LAK on r²SCAN geometries gives α-Ga2O3 (R-3c) with Ce on 1.56% of the Ga sites (6.5×10²⁰ cm⁻³) (periodic array of neutral dopants, at the undoped r2SCAN lattice, no spin-orbit coupling) (remark: not checked against measurements; dopant states pin the Fermi level, so the carrier count is an estimate) a mean energy of the second-lowest majority-spin Ce f level in the conduction band (above the valence band edge) of 5.63 eV, a bottom of the second-lowest majority-spin Ce f level in the conduction band (above the valence band edge) of 5.56 eV, a top of the second-lowest majority-spin Ce f level in the conduction band (above the valence band edge) of 5.73 eV, a filling of the second-lowest majority-spin Ce f level in the conduction band of 0.0 % and a share on Ce of the second-lowest majority-spin Ce f level in the conduction band of 89 %.